Computed values

* Sr<sub>4</sub>PbSe<sub>5</sub> (I4/m, no. 87), (100) face, 19.6 Å thick: HSE06 hybrid DFT theoretical direct gap E<sub>g</sub>,dir 2.493 eV
* MnFeCoNi (I-4m2, no. 119): GGA-PBEsol average DOS within approximately ±0.4 eV of the Fermi level 1.306 states/eV per atom, spin polarization near the Fermi level 28.40 %, largest atomic spin magnetic moment 1.914 μB
* Nb2PtAl3 (P63/mmc), (10-10) surface, 9.0 Å film: r2SCAN+SOC work function Φ 3.98 eV
* ordered W<sub>0.5</sub>Mo<sub>0.5</sub>GeSi (P4/mmm, no. 123): r2SCAN meta-GGA average DOS within approximately ±0.2 eV of the Fermi level 0.099 states/eV per atom
* Zr<sub>6</sub>CoIn<sub>2</sub> (P-62m, no. 189), hafnium incorporated on the zirconium sublattice (13-fold site), sublattice concentration 1/18: PET-OMAD-S (machine-learned potential) energy of substitution 0.14 eV
* Ag<sub>7</sub>Al (Fm-3m, no. 225), silicon incorporated on the aluminum sublattice, sublattice concentration 1/4: GGA-PBEsol (remark: doubtful) energy of substitution 0.88 eV
* Mg<sub>2</sub>PdAu<sub>6</sub> (C2/m, no. 12): rev-vdW-DF2 average DOS within approximately ±0.2 eV of the Fermi level 0.286 states/eV per atom
* ordered In<sub>0.5</sub>Ga<sub>0.5</sub>BN<sub>2</sub> (I-42m, no. 121), neutral gallium-on-indium antisite, 72-atom host supercell, chemical potentials taken from the elemental phases: vdW-DF2 (remark: doubtful: it includes the strain energy of another functional's geometry) formation energy -3.22 eV
* Fr<sub>2</sub>HCl (R-3m, no. 166), neutral francium vacancy, supercell of 28 atoms: r2SCAN meta-GGA theoretical maximum bandgap in the neighbourhood of the Fermi energy 3.271 eV, theoretical energy gap between occupied and unoccupied states 0.000 eV
* CaZr<sub>2</sub>TeO<sub>8</sub> (Cmmm, no. 65): TPSSh theoretical maximum bandgap in the neighbourhood of the Fermi energy 3.352 eV, theoretical energy gap between occupied and unoccupied states 3.352 eV
* Ag<sub>5</sub>Pb<sub>2</sub>O<sub>6</sub> (P-31m, no. 162), bismuth incorporated on the silver sublattice (3-fold site), sublattice concentration 1/10: HSE06 hybrid DFT average DOS within approximately ±0.4 eV of the Fermi level 0.183 states/eV per atom
* CsCdAs, (100) surface slab, ~9 Å thick, indexed on the ordered crystal's axes: r2SCAN meta-GGA VBM depth below vacuum 2.93 eV
* KTiS<sub>2</sub> (R3m, no. 160), (11-20) face, 3.5 Å thick: r2SCAN meta-GGA work function Φ 3.03 eV
* RbIn4 (I4/mmm): r2SCAN meta-GGA average DOS within approximately ±0.4 eV of the Fermi level 0.336 states/eV per atom
* Pt<sub>5</sub>B<sub>2</sub> (C2/c, no. 15), (001) face, 11.4 Å thick: HSE06 hybrid DFT (remark: doubtful: it includes the strain energy of another functional's geometry) surface formation energy 1.76 J m⁻²
* Rh<sub>4</sub>SiP (R-3m, no. 166), chlorine incorporated on the phosphorus sublattice, sublattice concentration 1/4: optB86b-vdW (remark: doubtful: it includes the strain energy of another functional's geometry) energy of substitution 4.12 eV